IrCu, thin (100)-oriented layer, film thickness ~11 Å, {111}-oriented with respect to the parent cubic axes by DFT-PBEsol => density of states within about 0.2 eV of the Fermi energy 1.259 states/eV per atom
Fe6GeSi (P4/mmm), neutral Ge vacancy, 32-atom cell, from the pure elements by DFT-r2SCAN (remark: doubtful: it includes the strain energy of another functional's geometry) => defect formation enthalpy ΔH_f 1.67 eV